Compound	Space group	Theory	Electron effective mass m* [mₑ]
Cs2TeI2Br4	I4/mmm	r2SCAN+rVV10	0.37
C7H14Br2O3	Pmn2_1	r2SCAN+rVV10	1.80
Cs3RbZn2Cl8	P-3m1	r2SCAN+rVV10	0.43
Po2RaTl2	R-3m	r2SCAN+rVV10	0.33